Calculated properties

MoWSe4 in P-6m2, No. 187 / PBE+D3(BJ) / mass density: 8.352 g/cm3 / mean distance to the closest neighbouring atom: 2.530 Å / a-axis length: 3.276 Å / lattice parameter c: 12.74 Å / mean distance between the molybdenum site and the 6 closest atoms: 2.526 Å
Ti2ZnNiO6 in R3, No. 146, uniaxially strained by -2% along [1-100] / DFT (PBEsol) (remark: doubtful) / electron band mass: 2.61 m_0
Ge2Si in C2/m, No. 12 / DFT (PBE) / mean atomic volume: 22.6 Å³ per atom
Sn2Cu5Ag4Sb in Cm, No. 8 / DFT (PBEsol) / a-axis length: 14.48 Å / unit-cell edge length b: 4.102 Å / lattice parameter c: 7.569 Å / mass density: 9.602 g/cm3 / mean distance to the closest neighbouring atom: 2.738 Å / conventional unit-cell parameter β: 121.5 deg
SnTiSe4 in P3m1, No. 156, ε_biax = -1% in the (0001) plane / PBE+D3(BJ) / strain energy: 2.164 meV/atom / half-trace of the in-plane stress tensor (compression negative): -1.402 GPa
AlLuO3 in C2/m, No. 12 / MACE-MPA-0+D3(BJ) (machine-learned potential) / mean atomic volume: 11.2 Å³ per atom
NbTaLi2O6 in R-3, No. 148, +4.5% [11-20]/[1-100] shear strain / HSE06@PBE / calculated electronic band gap: 4.68 eV
VMoGe2Si2 in F222 / r2SCAN meta-GGA / mean density of states in a window of roughly ±0.2 eV centred on E_F: 0.523 states/eV per atom
Al2Ga2SbAs3 in Amm2, No. 38 / GFN1-xTB (tight binding) / mean atomic volume: 23.9 Å³ per atom
Ni2CaF8 in I422, No. 97 / r2SCAN meta-GGA / largest on-site spin moment: 1.000 μ_B
NaCl-type SrTe / DFT-LDA (remark: without LO-TO splitting) / highest optical phonon frequency at Γ: 125 cm-1
CoCuAl2 in P2/m / DFT (PBE) / mean atomic volume: 12.9 Å³ per atom
rutile VO2 in P42/mnm, No. 136, uniaxially strained by +3% along [100] / PET-OMat-S (machine-learned potential) / strain energy: 5.215 meV/atom / σ (uniaxial, tension positive): 5.500 GPa
ZnCdS2 in P3m1, No. 156, uniaxially strained by +1% along [11-20] / DFT (PBE) / a-axis length: 4.004 Å / lattice parameter c: 6.616 Å / mass density: 4.343 g/cm3 / mean distance to the closest neighbouring atom: 2.411 Å / d_min(Zn–first shell): 2.351 Å / longest Zn bond length in the first coordination shell: 2.431 Å
AlGaSb2 in P-4m2, No. 115 / r²SCAN+rVV10 / compression modulus: 57 GPa
AgF in Fm-3m, No. 225, lattice parameters set to NaF values / PET-OMAD-S (machine-learned potential) / C11: 218.2 GPa / C12: 121.0 GPa / C44: -25.31 GPa
SiC in Amm2, +1% biaxial strain in the (001) plane / HSE06@PBE / calculated electronic band gap: 1.09 eV [expt.: unstrained SiC (4H, P63mc): band gap = 3.28 eV (300 K)]
Ga3AlAs4 in Amm2, -4.5% uniaxial strain along [001] / DFT (PBE) / hole conductivity effective mass (directional harmonic mean): 0.069 m_0 / strain energy: 10.79 meV/atom / σ (uniaxial, tension positive): -3.030 GPa
SnSi2O6 in C2, No. 5, uniaxially strained by -1% along [100] / DFT (PBE) / calculated electronic band gap: 3.25 eV
ZnPtTaZr in P4mm, No. 99 / DFT (PBEsol) / E_form: -0.34 eV/atom
Zn3PAs in Cmme, No. 67 / r2SCAN meta-GGA / longest P bond length in the first coordination shell: 2.456 Å
CuFe2CrTi4 in R3m, No. 160 / SevenNet-0 (machine-learned potential) / mean atomic volume: 13.5 Å³ per atom
zinc-blende CrSe / r2SCAN meta-GGA / mean density of states in a window of roughly ±0.2 eV centred on E_F: 0.638 states/eV per atom / ⟨v_F⟩: 4.579 10⁵ m/s / spin polarization near the Fermi level: 100 % / largest on-site spin moment: 3.873 μ_B [expt.: CrSe (phase not stated): ordered moment = 2.9 μB (for Cr, in the basal plane, only the component perpendicular to c; non-collinear umbrella structure, total moment is larger, neutron diffraction)]
BAlAs2 in P-3m1, No. 164 / optB88-vdW (remark: without LO-TO splitting) / highest optical phonon frequency at Γ: 250 cm-1